Calculated properties

Task: estimate the GGA-PBEsol result for a neutral gallium monovacancy in wurtzite gallium mononitride (supercell size: 36 atoms).
Answer: mean outward relaxation of the nearest neighbours around the defect 0.180 Å and maximum change in position of a host atom 0.218 Å